Calculations on PdCuAl₂ (P4/mmm, tetragonal) with DFT-r2SCAN yield a formation enthalpy of -0.6 eV per atom.
With DFT-r2SCAN, we obtain for Ca(OH)Cl (calcium chloride hydroxide) (P6₃mc, hexagonal) a bulk elastic modulus of 46 GPa.